Computed values

Calculations on a Zn atom (bonded to 5 O at 2.02 to 2.13 Å) in amorphous mixed oxide of indium, gallium and zinc in the atomic proportions 5:1:6 (pristine structure from quench run 7) with HSE06 on r²SCAN geometries (remark: such values missed their lab check; a learned potential made the glass) yield a ⁶⁷Zn quadrupolar coupling constant C_Q of 23.3 MHz.

Calculations on a Zn atom (bonded to 4 O; 3.72 Å from the defect) at an O vacancy (charge 0; the missing O was bonded to 1 Ga and 2 Zn; nearest metals Zn at 1.6 Å, Zn at 1.6 Å, Ga at 2.4 Å, Zn at 2.7 Å and Zn at 2.8 Å) in amorphous Ga-Zn-O with Ga:Zn = 1:5 with LAK on r²SCAN geometries (remark: such values missed their lab check; a learned potential made the glass) yield a ⁶⁷Zn quadrupolar coupling constant C_Q of 27.4 MHz.

With LAK on r²SCAN geometries, we obtain for a Zn atom (bonded to 4 O; 3.55 Å from the defect) at an O vacancy with one H 3.9 Å away (charge +1; as H on metal; the missing O was bonded to 3 Ga; the metals nearest to the vacant site are Ga at 1.8 Å, Ga at 2.1 Å, Ga at 2.4 Å, Ga at 2.9 Å and Ga at 3.2 Å) in amorphous Ga-Zn-O with Ga:Zn = 5:1 (remark: such values missed their lab check; a learned potential made the glass) a ⁶⁷Zn quadrupolar coupling constant C_Q of -27.9 MHz.

Calculations on a Zn atom (bonded to 4 O; 2.85 Å from the defect) at an O vacancy (charge 0; the missing O was bonded to 1 In and 2 Zn; nearest metals Zn at 1.6 Å, Zn at 1.7 Å, In at 1.8 Å, Zn at 2.8 Å and In at 3.0 Å) in amorphous mixed oxide of indium, gallium and zinc in the atomic proportions 1:1:4 with LAK on r²SCAN geometries (remark: such values missed their lab check; a learned potential made the glass) yield a ⁶⁷Zn quadrupolar coupling constant C_Q of -15.4 MHz.

With LAK on r²SCAN geometries, we obtain for a Zn atom (neighbours O at 1.87, 1.95, 2.17 and 2.27 Å; nearest metal Ga at 3.14 Å; 3.82 Å from the defect) at an O vacancy (charge +2; the missing O was bonded to 3 In and 1 Ga; nearest metals In at 2.0 Å, In at 2.2 Å, Ga at 2.4 Å, In at 2.8 Å and Zn at 3.6 Å) in low-density non-crystalline InGaZnO4 (mass density 4.75 g/cm³) (remark: such values missed their lab check; a learned potential made the glass; includes a lasting rearrangement of the glass; the sign means little, as η is near 1) a ⁶⁷Zn quadrupolar coupling constant C_Q of 46.0 MHz and a ηQ of 0.84.

With HSE06 on r²SCAN geometries, we obtain for a Zn atom (neighbours O at 1.90, 2.00 and 2.05 Å; H at 1.62 Å; nearest metal In at 2.75 Å; 1.62 Å from the defect) at an O vacancy holding one H (charge -1; as H on metal; the missing O was bonded to 3 In and 1 Zn; nearest metals In at 2.0 Å, In at 2.0 Å, Zn at 2.3 Å, In at 2.5 Å and In at 3.7 Å) in amorphous In-Ga-Zn oxide (In:Ga:Zn = 5:1:3) (remark: such values missed their lab check; a learned potential made the glass; it may ionize in a larger cell; metals trap two of the electrons, and in HSE06 such forms are almost never as stable as charge +1; the sign means little, as η is near 1) a ⁶⁷Zn quadrupolar coupling constant C_Q of -17.9 MHz and a ηQ of 0.91.

Calculations on a Zn atom (bonded to 4 O at 1.90 to 2.02 Å) in amorphous In-Ga-Zn oxide (In:Ga:Zn = 1:3:6) (defect-free, quenched sample 8) with r²SCAN (remark: such values missed their lab check; a learned potential made the glass) yield a ⁶⁷Zn quadrupolar coupling constant C_Q of 14.7 MHz and a ηQ of 0.38.

Calculations on a Zn atom (bonded to 5 O; 3.17 Å from the defect) at an O vacancy holding one H (charge +1; as H on metal; the missing O was bonded to 1 In and 3 Zn; nearest metals Zn at 1.7 Å, Zn at 2.2 Å, In at 2.2 Å, Zn at 2.5 Å and Zn at 3.2 Å) in amorphous In-Zn-O with In:Zn = 1:3 with r²SCAN (remark: such values missed their lab check; a learned potential made the glass) yield a ⁶⁷Zn quadrupolar coupling constant C_Q of 16.8 MHz and a ηQ of 0.33.

Calculations on a Zn atom (neighbours O at 1.97, 2.00 and 2.06 Å; H at 1.58 Å; nearest metal Zn at 2.78 Å; 1.58 Å from the defect) at an O vacancy holding one H (charge +1; as H on metal; the missing O was bonded to 1 Ga and 2 Zn; nearest metals Zn at 1.6 Å, Zn at 1.9 Å, Ga at 2.8 Å, Ga at 3.2 Å and Ga at 3.4 Å) in amorphous Ga-Zn-O with Ga:Zn = 1:1 with LAK on r²SCAN geometries (remark: such values missed their lab check; a learned potential made the glass; includes a lasting rearrangement of the glass) yield a ⁶⁷Zn quadrupolar coupling constant C_Q of -22.1 MHz and a ηQ of 0.75.

With LAK on r²SCAN geometries, we obtain for a Zn atom (bonded to 4 O; 3.97 Å from the defect) at an O vacancy holding one H (charge +1; as H on metal; the missing O was bonded to 2 In and 1 Zn; nearest metals Zn at 1.8 Å, In at 2.0 Å, In at 2.3 Å, In at 3.2 Å and Zn at 3.5 Å) in amorphous In-Zn-O with In:Zn = 1:2 (remark: such values missed their lab check; a learned potential made the glass) a ⁶⁷Zn quadrupolar coupling constant C_Q of 33.0 MHz.

Calculations on a Zn atom (bonded to 4 O at 1.97 to 2.01 Å) in amorphous mixed oxide of indium, gallium and zinc in the atomic proportions 2:1:3 (pristine structure from quench run 6) with r²SCAN (remark: such values missed their lab check; a learned potential made the glass) yield a ⁶⁷Zn quadrupolar coupling constant C_Q of 43.9 MHz and a ηQ of 0.06.

With r²SCAN, we obtain for a Zn atom (with a share of the trapped electrons; neighbours O at 2.06 and 2.06 Å; nearest metal Ga at 2.95 Å; 4.62 Å from the defect) at an O vacancy holding one H (charge -1; as H on metal; the missing O was bonded to 2 In, 1 Ga and 1 Zn; nearest metals Zn at 1.9 Å, In at 2.3 Å, In at 2.3 Å, Ga at 2.5 Å and In at 3.4 Å) in amorphous mixed oxide of indium, gallium and zinc in the atomic proportions 1:2:1 (remark: such values missed their lab check; a learned potential made the glass; it may ionize in a larger cell; metals trap two of the electrons, and in HSE06 such forms are almost never as stable as charge +1) a ⁶⁷Zn quadrupolar coupling constant C_Q of 28.8 MHz and a ηQ of 0.27.